Calculated properties

formula & system & method & Si-P Wiberg bond order (bond to the leaving group) & intrinsic atomic orbital charge on the central Si [e] & intrinsic atomic orbital charge on the leaving P [e] \\
\hline
second transition state in the aqueous cleavage of the Si-P bond of Si(OH)3-PH2 (a cluster model of phosphorus-doped silicon) by water & 3 further explicit waters, in pure water, associative path; at this point: Si-P breaks and H transfer & ωB97M-V/SMD//B3LYP-D4 & 0.31 & 1.83 & -0.62 \\